Simulation summary

[r²SCAN+U] O11Ti6 (space group P1, no. 1): formation energy = -3.26 eV per atom; vs experimental value: O11Ti6 (P-1): formation enthalpy = -5248.1 kJ/mol (298 K)
[r²SCAN+U, of the electrons alone, at long wavelengths] Cu6GeLi2O12Ti3 (space group P-1, no. 2): refractive index = 2.445, birefringence = 0.112
[r²SCAN+rVV10] InS2SbSe (space group Pnma, no. 62): density = 5.09 g/cm³, energy above competing phases = 0 meV/atom, cohesive energy = 3.38 eV/atom
[DFT (r2SCAN)] As5CaCo4GeNaTi2W2 (space group Pm, no. 6): shear modulus = 59 GPa, Young's modulus = 149 GPa
[DFT (r2SCAN)] Co7Fe14S8Sb16Sn5Sr8Ta19Zr2 (space group Imm2, no. 44): volume = 19.3 Å³ per atom
[hybrid DFT (HSE06)] chalcopyrite zinc tin phosphide: formation energy = -0.26 eV per atom; vs experimental value: formation enthalpy = -86.6 kJ/mol, or -0.224 eV/atom
[r²SCANh] Ge6N11Y3 (space group P4bm, no. 100): formation energy = -0.68 eV per atom
[DFT (r2SCAN)] AlC2N (space group R3m, no. 160), temperature: 300, grain: 20: lattice thermal conductivity in its best direction at 300 K by the Boltzmann equation in r2SCAN = 128.54 W/(m K), mean lattice thermal conductivity with one isotope of each element at 300 K by the Boltzmann equation in r2SCAN = 122.17 W/(m K), share of the heat-carrying phonons' scattering that is by four-phonon collisions at 300 K by the Boltzmann equation in r2SCAN = 1.7 %, free path beyond which half of the heat is carried at 300 K by the Boltzmann equation in r2SCAN = 79.6 nm, lattice thermal conductivity along a at 300 K by the Boltzmann equation in r2SCAN = 128.54 W/(m K), lattice thermal conductivity along b at 300 K by the Boltzmann equation in r2SCAN = 128.54 W/(m K)
[DFT (r2SCAN)] Lu2N3Zr (space group P-3m1, no. 164): density = 10.48 g/cm³, energy above competing phases = 1 meV/atom, cohesive energy = 6.83 eV/atom, states at Fermi level = 0.16 per eV per atom
[DFT (r2SCAN)] CaN2Sn2 (space group R-3m, no. 166): magnetic moment = 0.00 μB per atom
[Boltzmann equation in r²SCAN+U] GeMnO6Sn (space group P-31c, no. 163): share of the lattice thermal conductivity that is tunnelling between modes at 300 K by the Boltzmann equation in r2SCAN+U = 1.47 %, mean width of the phonons, as a share of their frequency, at 300 K by the Boltzmann equation in r2SCAN+U = 0.72 %
[DFT (r2SCAN)] C8Sc3Ti5 (space group R-3m, no. 166): magnetic moment = 0.00 μB per atom